Computed values

## Y3PSb2 [I4/mmm]
MS1 results
remark: doubtful: it includes the strain energy of another functional's geometry
ΔEf: -1.35 eV/atom